Computed values

r2SCAN with the RPA's correction predicts that hexagonal La1 Pd2 Pt3 [P6/mmm, no. 191] has a mean energy of a set of vacancies with the RPA's correction of 1.78 eV.
r²SCAN predicts that tetragonal Ac2 Hg1 S4 [I-42d, no. 122] has a volume of 31.4 Å³ per atom.